formula	symmetry	system	functional	remark	enthalpy with the P213 phase taken as zero [meV/atom]
ruthenium silicide RuSi	Fm-3m	at a pressure of 4.5 GPa	DFT (PBEsol)	doubtful: it includes the strain energy of another functional's geometry	777.4